DFT results

gas-phase electron-impact dissociative ionization HfH4 + e⁻ → H⁺ + HfH3 + 2e⁻ by B2GP-PLYP-D3(BJ)//ωB97X-D3(BJ) (remark: not checked against measurements) -> thermodynamic threshold (T = 0 K) 16.89 eV